With Stillinger-Weber (force field), we obtain for Zn₃CdS₃Se (space group Cm) a lowest optical phonon at the zone centre (negative if imaginary) of 93.56 cm⁻¹.

Calculations on AlCu₃Ni (space group R3m) with SevenNet-l3i5 (machine-learned potential) yield a lowest optical phonon at the zone centre (negative if imaginary) of 68.91 cm⁻¹.